First-principles data

According to HISS, oxygen vacancy near the HfO2/Si(001) interface (0.3 Å into the amorphous HfO2 from interface 1, the upper (001) face of Si against HfO2) (remark: one site in one model; one charge is only metastable; the defect moves or rebonds away from this site; a nearby site is lower; a lower structure may be missing; the same calculation in HSE06 missed its lab check) has a transition level above valence band of Si (+2/0) of -0.05 eV. According to HSE06, H at an interstitial site near the interface between (001)-oriented silicon and its SiO2 overlayer in model 3 (depth of 5.6 Å in amorphous SiO2 from interface 1, 1 O neighbor(s) in charge state +1, 1 Si neighbor(s) in charge state -1) (remark: one site in one model; one charge is only metastable; a lower state of another sort isn't counted; this method missed its lab check) has a transition level above valence band of Si (+1/0) of 1.66 eV, a transition level below conduction band of Si (+1/0) of -0.54 eV, a transition level above valence band of amorphous SiO2 (+1/0) of 5.43 eV and a transition level below conduction band of amorphous SiO2 (+1/0) of 2.04 eV. According to TASK, the O interstitial near the interfaces of a HfO2/SiO2/Si(001) gate stack (d = 1.1 Å into a-SiO2 from interface #1, Si(001) (upper face)/SiO2, CN = 2 (to Si) for q = 0, CN = 2 (to Si) for q = -2) (remark: one site in one model; one charge is only metastable; the defect moves or rebonds away from this site; not converged with the cell's size; its depth differs with its charge; the same calculation in HSE06 missed its lab check) has a transition level above valence band of Si (0/-1) of 5.42 eV and a transition level above valence band of Si (-1/-2) of -3.68 eV. According to r2SCAN, a Si dangling bond (backed by three Si, a centre of the Pb family) with added S near the interface of Si4O5N2/Si(001) interface (at a depth of 0.9 Å in the Si from interface 1) (remark: one site in one model; a lower structure may be missing; the passivant also bonds to other atoms; a nearby site is lower; a lower state of another sort isn't counted; includes a wider rearrangement of the stack; the same calculation in HSE06 missed its lab check) has a transition level above valence band of Si (+1/-1) of 0.70 eV. According to r2SCAN, a Si vacancy near the interface of Si3N4 on Si(001) (3.8 Å into the Si from interface 2, at a site bonded to 4 Si) (remark: one site in one model; one charge is only metastable; includes a wider rearrangement of the stack; not converged with the cell's size; the same calculation in HSE06 missed its lab check) has a transition level above valence band of Si (+1/0) of -0.20 eV. According to HSE06, interstitial H near the interface of Hf0.5Zr0.5O2/SiO2 on Si(001) (1.5 Å into the amorphous Hf0.5Zr0.5O2 from interface 3, the second interface of SiO2 with Hf0.5Zr0.5O2, bonded to 1 O at charge +1, bonded to 1 Hf at charge -1) (remark: one site in one model; this method missed its lab check) has a transition level above valence band of Si (+1/-1) of 0.82 eV, a transition level below conduction band of Si (+1/-1) of 0.30 eV, a transition level above valence band of amorphous Hf0.5Zr0.5O2 (+1/-1) of 4.09 eV, a transition level below conduction band of amorphous Hf0.5Zr0.5O2 (+1/-1) of 1.22 eV, a transition level above valence band of amorphous SiO2 (+1/-1) of 4.68 eV and a transition level below conduction band of amorphous SiO2 (+1/-1) of 2.79 eV.